Simulation summary

1. gamma′-Ni3Al in Pm-3m, Cu substituting for Al, 1 in 8: DFT-r2SCAN cell parameter a 3.524 Å, mean dopant-site bond length (CN = 12) 2.487 Å, volumetric strain based on volume per atom -0.195 %
2. NbCoB2 in Pnma, substitutional Rh impurity at the Co site (Rh_{Co}), 1 in 8: DFT-r2SCAN cell parameter a 5.967 Å, lattice parameter b 3.157 Å, lattice parameter c 8.191 Å, mean dopant-site bond length (CN = 5) 2.132 Å, volumetric strain based on volume per atom 1.725 %
3. Ba3NF3 in P2_1/m: DFT-r2SCAN cell parameter a 7.601 Å, lattice parameter b 4.052 Å, lattice parameter c 10.60 Å, density ρ 5.025 g/cm^3, mean nearest-neighbour distance 2.661 Å, lattice parameter β (conventional cell) 102.2 °
4. AgCu15Al4 in P4/mmm, substitutional Ge impurity at the Al site (Ge_{Al}) (site 2 of 2), 12.5% Ge: DFT-r2SCAN (remark: doubtful: the k-mesh, or the interpolation on it, may be too coarse) cell parameter a 3.663 Å, lattice parameter c 18.30 Å
5. Mg4Pt2Ag in R-3m, substitutional Cd impurity at the Ag site (Cd_{Ag}), 1 in 4: DFT-r2SCAN cell parameter a 4.525 Å, lattice parameter c 21.44 Å, mean dopant-site bond length (CN = 14) 2.964 Å, volumetric strain based on volume per atom 0.592 %
6. Nb2MoSi2 in P4/mbm, Cr substituting for Mo, 1 in 6: DFT-r2SCAN cell parameter a 6.578 Å, lattice parameter c 3.532 Å, mean dopant-site bond length (CN = 4) 2.558 Å, volumetric strain based on volume per atom -0.244 %
7. ScPtPdNi in Pmmm, substitutional Fe impurity at the Pd site (Fe_{Pd}), 1 in 8: DFT-r2SCAN cell parameter a 3.815 Å, lattice parameter b 3.939 Å, lattice parameter c 3.901 Å, mean dopant-site bond length (CN = 12) 2.720 Å, volumetric strain based on volume per atom -0.288 %
8. InScO3 in P63/mmc: DFT-PBEsol cell parameter a 3.431 Å, lattice parameter c 12.54 Å, density ρ 5.399 g/cm^3, mean nearest-neighbour distance 2.082 Å, shortest interatomic distance 1.981 Å
9. SrMoF6 in P312: DFT-r2SCAN cell parameter a 5.392 Å, lattice parameter c 5.355 Å
10. Y2C3N6 in C2/m, substitutional Ga impurity at the C site (Ga_{C}) (site 1 of 2), 1 in 9: DFT-HSE06 cell parameter a 14.34 Å, lattice parameter b 3.748 Å, lattice parameter c 5.361 Å, mean dopant-site bond length (CN = 2) 1.723 Å, volumetric strain based on volume per atom 2.216 %
11. ScCuGa2 in Cmcm, substitutional Pt impurity at the Cu site (Pt_{Cu}), 1 in 8: DFT-r2SCAN cell parameter a 4.123 Å, lattice parameter b 9.696 Å, lattice parameter c 6.393 Å, mean dopant-site bond length (CN = 9) 2.680 Å, volumetric strain based on volume per atom 0.714 %
12. ScNi6Ge4 in P-6m2, substitutional Ga impurity at the Ge site (Ga_{Ge}) (9-fold site), 1 in 12: DFT-r2SCAN cell parameter a 6.748 Å, lattice parameter c 3.638 Å, mean dopant-site bond length (CN = 9) 2.389 Å, volumetric strain based on volume per atom -0.001 %
13. La2IrGe3 in Fmmm, substitutional Fe impurity at the Ir site (Fe_{Ir}), 1 in 4: DFT-r2SCAN cell parameter a 8.572 Å, lattice parameter b 8.740 Å, lattice parameter c 14.76 Å, mean dopant-site bond length (CN = 3) 2.369 Å, volumetric strain based on volume per atom 0.052 %
14. Mg5ZnGa6 in Immm: DFT-r2SCAN cell parameter a 4.196 Å, lattice parameter b 8.116 Å, lattice parameter c 12.66 Å, density ρ 4.663 g/cm^3, mean nearest-neighbour distance 2.887 Å, shortest interatomic distance 2.846 Å
15. TiV3 in Fm-3m, Mg substituting for Ti, 1 in 8: DFT-r2SCAN cell parameter a 6.099 Å, mean dopant-site bond length (CN = 8) 2.720 Å, volumetric strain based on volume per atom 0.506 %
16. triclinic CaSi2O5, substitutional Ga impurity at the Si site (Ga_{Si}) (site 5 of 5), 1 in 8: DFT-HSE06 cell parameter a 6.584 Å, lattice parameter b 7.243 Å, lattice parameter c 7.667 Å, mean dopant-site bond length (CN = 4) 1.829 Å, volumetric strain based on volume per atom 2.272 %